Q: What does r2SCAN+SOC give for C6H4Cl3N in P21?
A: The valence spin splitting is 0.00 meV and the conduction spin splitting is 0.00 meV.